Computed values

Compound	Space group	System	Functional	Remark	Result
α-quartz GeO2	P3121	F on O's site next to F on O's site, in its lowest form at each charge	DD-r2SCAN	the pair may not be bound; not checked against measurements	min eig(Pij), elastic dipole tensor, q = +2, EF − E_VBM = 0 (positive for expansion) -2.9 eV; elastic dipole tensor, middle principal component, q = +2, EF at VBM, positive if the defect expands the lattice -0.7 eV; maximum principal elastic dipole, charge +2, EF − E_VBM = 0 (positive for expansion) 1.9 eV
anatase titanium(IV) oxide	I4₁/amd, #141	Ti-site Bi, net magnetization 0 μB (q = +1), 1 μB (q = 0)	DD-r2SCAN + one-dimensional multiphonon theory with HSE06 coupling	one charge is never the lowest (negative U); other routes probably dominate; such values missed their lab check badly, and real capture can be far faster	direct MPE electron capture cross section at room temperature (initial charge +1) 1.5e-19 cm²
HfSSe/SnS₂ van der Waals bilayer in AbC AbC stacking, upper HfSSe layer with Se facing SnS₂, S facing vacuum and Hf in between	-	site order bottom to top, uppercase = anion, coherently strained layers	optB86b-vdW	not checked against measurements	Δφ (electrostatic potential in vacuum, above minus below) 75.5 mV; interlayer shear mode (SM) frequency for rigid layers 18.5 cm^-1; interlayer breathing mode frequency in the rigid-layer approximation 31.2 cm^-1
N vacancy plus H close to the interface between SiO₂ and a polar face of GaN	-	1.3 Å from the SiO₂/Ga-face GaN(0001) interface (interface 1), on the GaN side	HISS	one site in one model; the defect moves or rebonds away from this site; includes a wider rearrangement of the stack; the passivant doesn't stay bonded at the defect; not checked against measurements	Eb(H) at constant q = -1 (vs. free H atom, Eb > 0 means bound) 1.98 eV
wurtzite gallium mononitride	-	Ga-site Zn neighboring Ga-site Li, net magnetization 2 μB (q = +1), 1 μB (q = 0)	r²SCAN	the spin is unsure; such values missed their lab check	effective mode energy in charge state +1, one-dimensional +1/0 configuration coordinate 37 meV; E_rel (q = 0, from the q = +1 geometry) 0.87 eV; Huang–Rhys factor on the q = 0 potential energy surface, starting from the q = +1 structure 19; effective mode energy in charge state 0, one-dimensional +1/0 configuration coordinate 42 meV; photoluminescence linewidth at 0 K for recombination of a conduction-band electron with the defect in charge state +1 0.49 eV
wurtzite zinc monoxide	P6₃mc, #186	Zn-site Mn, charge state +1, 4 unpaired electrons, free-carrier scattering neglected, defect concentration 1 × 10²⁰ cm⁻³	r2SCAN + T-matrix and Boltzmann transport	this method missed its lab check on dopants that give free carriers; the defect's scattering is probably a little low; leaves out scattering by the defect's spin or reorientation; the longest shear waves are probably too slow	average phonon-defect scattering rate at 0.5 THz 0.081 ns⁻¹; average phonon-defect scattering rate at 1 THz 0.81 ns⁻¹
trigonal yttrium oxide fluoride	-	O-site Br	DD-RSH-CAM	this charge state isn't settled	nearest-neighbour Br–Y distance, charge state -2 2.65 angstrom; off-centre displacement of the Br atom at charge -2 0.48 angstrom; nearest-neighbour Br–Y distance, charge state -3 2.66 angstrom; off-centre displacement of the Br atom at charge -3 0.51 angstrom
amorphous Si3N4 with 4.3 NH2 and 4.3 NH per nm²	-	etch step (*N)2SiF2 + HF(g) + H2O(g) → (*N)SiF3 + *NH + H2O(g) (HF breaking the Si-N back bond, with H2O as the proton's relay; once the site has reacted with 1 HF), at the Si that starts bonded to F at 1.59, F at 1.61, N at 1.73 and N at 1.75 Å, whose 1.73 Å bond breaks, 1.16 nm² cell	rev-vdW-DF2//r2SCAN+rVV10	not checked against measurements; a proton is already shared or passed in the adsorbed state; one patch of a glass that a learned potential made; one site of one small amorphous model; the surface is metastable, as it has a lower form	total adsorption energy of the two co-adsorbed reactants (negative for exothermic adsorption) -1.23 eV
cubic wolfram	Im3̄m, #229	[01̄1] step (for a miscut toward (100)) on the (211) surface, non-reconstructed (311) vicinal slab, 1 ML step height, 7.3 Å terrace width	RPBE on rescaled PBEsol geometries	such dipoles came out smaller than the few measured ones	step-edge dipole p_step per unit cell along the step (positive if the work function drops) 0.229 D
SiHN(C(CH₃)(NCH₃))(CH₃) adsorbed on Co/Si-terminated CoSi₂(110)	-	-	r2SCAN+rVV10//rev-vdW-DF2	the same calculation in rev-vdW-DF2 missed its lab check	formation energy with CH₄(g), NH₃(g), SiH₄(g) and H₂(g) as reference species 2.80 eV
otherwise clean GaAs(111)A-(2×2)	-	reaction AsH2C(CH3)3(g) + CH3* → AsHC(CH3)3* + CH4(g) (exchange with a surface group; the molecule's H atom bonds to the surface group's C atom, and the rest of the molecule stays on the surface) at a surface Ga atom, H adsorbed on a neighbouring As atom, 1.66 nm² slab cell	r2SCAN+rVV10	-	TS distance between the H and C atoms that become bonded 1.44 angstrom; TS bond length of the As–H bond that is cleaved 1.84 angstrom; TS bond length of the Ga–C bond that is cleaved 2.20 angstrom; lower-bound estimate of the transition structure's imaginary frequency 1159 cm^-1
amidinate ligand loss from Al(N(CH₃)₂)2(Me-amd)* to give Al(N(CH₃)₂)2* and Me-amd* on Al/Ru-terminated RuAl(110)	-	Me-amd: N,N'-dimethylacetamidinate	rev-vdW-DF2	-	Al-N bond length in the transition state (breaking bond) 2.32 angstrom; magnitude of the TS imaginary frequency with the slab atoms held fixed 113 cm^-1; Bader charge on the adsorbate in the transition state (net) 0.07 e; ΔZPE‡ (forward) 0.03 eV
gas-phase dissociation Hf(OMe)4(NCMe)⁻ → Hf(OMe)3(NCMe)⁻ + OCH3	-	NCMe: acetonitrile	ωB97M-V//ωB97X-D3(BJ)	not checked against measurements; the ion may have a lower form	dissociation energy at 0 K 3.00 eV
o-hafnium(IV) oxide	Pca2₁, #29	interstitial H atom neighboring O-site F, charge -2, at a 3-fold site of O, C1 symmetry, local vibrational mode: the 3rd highest of 3	r²SCAN	-	fraction of the mode's kinetic energy localized on the defect's H atom 0.78; modal KE fraction (O neighbour, 2.34 Å from defect H) 0.07; modal KE fraction (O neighbour, 2.10 Å from defect H) 0.04
the gas-phase protolysis Nb(CH3O)2Cl3 + CH3OH → Nb(CH3O)3Cl2 + HCl	-	-	PBE0-D3(BJ)//ωB97X-D3(BJ)	the same calculation in ωB97M-V missed its lab check on transition metals' reaction enthalpies	H(products) − H(reactants) at 298 K -2.2 kJ mol⁻¹
metathesis reaction PtF₆ + TiCl₄ → PtClF₅ + TiCl₃F in the gas phase	-	-	ωB97M-V//ωB97X-D3(BJ)	not checked against measurements; strong spin-orbit coupling is left out	H(TS) − H(separated reactants) at 298 K on the triplet (S = 1) surface -64.4 kJ mol⁻¹
Al(C₂H₅)₂I* → Al(C₂H₅)₂* + I* on Al/Cu-terminated η2-CuAl(001) (axes b < c < a)	-	-	RPBE//rev-vdW-DF2	this method puts whole depositions too far uphill	reaction energy for separately adsorbed reactants and products -0.01 eV
alpha-quartz SiO2	P3221	Al on Si's site next to Sn on Si's site, charge +1, spin 1, about C1 symmetry, nucleus: O with 1 Si at 1.68 Å and 1 Al at 1.79 Å, 2.76 Å from the atom with the most spin	HSE	HSE06, which gave the structure, may spread the hole too far	smallest-magnitude principal value of the ¹⁷O hyperfine tensor 33.8 MHz; ¹⁷O principal hyperfine coupling constant (middle by magnitude) 34.5 MHz; ¹⁷O principal hyperfine coupling constant (largest in magnitude) -133 MHz; core contribution to the ¹⁷O Fermi contact term 46.8 MHz
reaction Ta((CH3)3CN)(N(CH3)2)2(NH)* + H* → Ta((CH3)3CN)(N(CH3)2)(NH)* + HN(CH3)2* on N-terminated ε-TaN(10-11)	-	-	harmonic transition-state theory on r2SCAN+rVV10//rev-vdW-DF2	the same calculation in rev-vdW-DF2 missed its lab check on barriers	base-10 logarithm of the per-site forward rate constant in s⁻¹ at 200 °C and unit coverages -9.8; base-10 logarithm of the per-site forward rate constant in s⁻¹ at 300 °C and unit coverages -5.9; base-10 logarithm of the per-site forward rate constant in s⁻¹ at 400 °C and unit coverages -3.1; log10 kb (s⁻¹ per site, unit coverages) at 300 °C -9.7
reaction MoO2(acac)2* → MoO2(acac)* + acac* on Mo(321)	-	acac: acetylacetonate	harmonic transition-state theory on optB88-vdW//rev-vdW-DF2	the same calculation in rev-vdW-DF2 missed its lab check on barriers; the barrier may be far too high, as the path may not begin at the reactant's lowest pose; no saddle, as the path falls straight to the products	log10 k_fwd (s⁻¹) at 200 °C 10.0; log10 k_fwd (s⁻¹) at 300 °C 10.6; log10 k_fwd (s⁻¹) at 400 °C 11.1; log10 kb (s⁻¹ per site, unit coverages) at 300 °C -3.4
amorphous gallium-zinc oxide (1:2 Ga:Zn)	-	Ga atom (bonded to 4 O; 2.89 Å from the defect) at an O vacancy holding two H (charge +2; as one H on metal and a hydroxyl; the missing O was bonded to 1 Ga and 3 Zn; nearest metals Zn at 1.7 Å, Zn at 2.0 Å, Zn at 2.9 Å, Ga at 3.0 Å and Zn at 3.1 Å)	HSE06 on r2SCAN geometries	such values missed their lab check; a learned potential made the glass; includes a lasting rearrangement of the glass	nuclear quadrupole coupling constant C_Q of ⁷¹Ga -14.8 MHz
α-aluminum(III) oxide	R3̄c, #167	Al-site Hf neighboring O-site C, charge 0, spin 1/2, about C1 symmetry, nucleus: O with 4 Al at 1.86 to 1.97 Å, 2.63 Å from the atom with the most spin	r2SCAN on HSE06 geometries	in a test radical the isotropic part was over 25% off the all-electron value	¹⁷O hyperfine coupling (Axx + Ayy + Azz)/3 -26.1 MHz; A_dip(¹⁷O) (A∥ = A_iso + 2A_dip) -5.83 MHz
a free-standing (001) film of 6 cation layers cut from monoclinic (P21/c) ZrO2	-	2×1 cell, bare, doped with 1 Ca for Zr and 1 O vacancy per 54 Å² cell, dopants in the second cation layer	r2SCAN+rVV10	not checked against measurements; includes a move of the O vacancy to the surface	average ECN of Ca 6.4; average length of the bonds formed by calcium 2.353 angstrom; average q_Bader(Ca) 1.58 e; shortest Ca–V_O distance 4.11 angstrom; bond-vector change averaged over bonds far from the dopants 0.01 angstrom
cubic iridium	Fm3̄m, #225	cleavage fracture on a (111) plane decorated with Re_Ir substitutional defects, Γ_Re = 3.91 nm⁻² (1 per 4 primitive 2D cells), cell charge q = 0, cleaved between atomic planes spaced by 2.22 Å	r²SCAN	not checked against measurements	change in rigid work of separation per Re atom relative to the pure crystal 0.53 eV; maximum traction under rigid separation 44.8 GPa; relative change in cohesive strength (peak traction) vs. the pure crystal 5.4 %